In experiments on BeSe (F-43m), the smallest direct gap is 5.5 eV (zincblende, direct gap at zone centre). According to HSE06, zinc-blende beryllium selenide (F-43m) has a theoretical least direct gap of 5.44 eV.

At the HSE06 level, BeGeP2 (I-42d) shows a theoretical least direct gap of 1.90 eV.